DFT (r2SCAN) run on Cd1 Ge3 Te4 (R3m, no. 160) finished: bulk elastic modulus = 33 GPa
strained cells' levels (r2SCAN, without spin-orbit coupling) run on O4 W1 Zn2 (C2/c, no. 15) finished: DP constant for holes = 3.6 eV
DFT (r2SCAN) run on Ga4 O12 Zr3 (P4/nbm, no. 125), (111) slab finished: specific surface energy = 1.30 J m⁻²
DFT (r2SCAN) run on Fe2 Mn1 (Fd-3m, no. 227) finished: maximum local magnetic moment = 4.11 Bohr magnetons, μ_0M_s = 1.42 T, Fermi-level spin polarization magnitude = 62 %, energy change from FM to the most stable non-FM ordering = -59 meV per magnetic atom
DFT (r2SCAN) run on Ge13 Os4 Re4 (C2/c, no. 15), (21-3) slab finished: specific surface energy = 1.60 J m⁻²
Meep, on r2SCAN run on In1 Ru4 Sc3 (Im-3m, no. 229) finished: wire-grid polarizer extinction ratio at 365 nm = 42.9 dB, WGP transmittance at 365 nm = 62 %
DFT (r2SCAN) run on ordered Sr0.25Ca0.75Cl2 (Pm-3m, no. 221), (111) slab finished: specific surface energy = 0.21 J m⁻²
hybrid DFT (HSE06) run on Be1 Br4 Se4 Zn5 (P-42m, no. 111) finished: E_form = -0.95 eV per atom